Simulation summary

formula & case & functional & remark & result \\
\hline
Zr_Ti substitutional defect at the 180° DW on (110) in tetragonal PbTiO3 & with a and b clamped to SrTiO3, charge 0, defect at (0.5, 0.5, 0.5) of the non-polar parent's cell, one defect per 91 Å² of wall & r2SCAN on r2SCAN+rVV10 geometries & not checked against measurements & barrier for the wall to step through the defect (easier direction) 0.121 eV; barrier for the wall to step through the defect (harder direction) 0.121 eV; highest overall climb for the wall to pass the defect (easier direction) 0.444 eV; highest overall climb for the wall to pass the defect (harder direction) 0.444 eV; barrier for the same area of wall without the defect 0.353 eV \\
N at the asymmetric 60° grain boundary (-9 3 4)/(-5 -1 20) in C11b MoSi2 & lowest arrangement found, 3.32 solute atoms per nm² & PBEsol + Landauer transport & the same calculation in r2SCAN missed its lab check on pure metals' clean boundaries; the solute changed the boundary's structure; sensitive to the cell, as the crystal has few channels & specific resistance added to the clean boundary's 6.9 fΩ m²; specific resistance 25.4 fΩ m²; mean electron reflection probability (incident from the (-9 3 4) grain) 76.1 %; mean electron reflection probability (incident from the (-5 -1 20) grain) 80.4 %; Landauer conductance per area 0.03082 ×10¹⁵ S/m² \\